non-crystalline HfO2 carrying 6.7 OH per nm² of surface, surface Hf atom (bonded to 6 O, and to N of the adsorbate; 1.4 Å below the adsorbate-free surface's top heavy atom) beside intact adsorbed Hf(NMe2)4, coverage 0.84 per nm² by r²SCAN ΔSCF on r²SCAN+rVV10 geometries (remark: its lab check passed, but had no case like this; one small patch, and a learned potential made the glass; its calibration, in a metal, may not carry over; at best metastable, as a reacted form is lower; a bond of the surface opens; less sure for a transition metal in a compound) => E_B(Hf 4f7/2) (adsorbate-free surface E_vac = 0, calibrated to one experimental line) 21.09 eV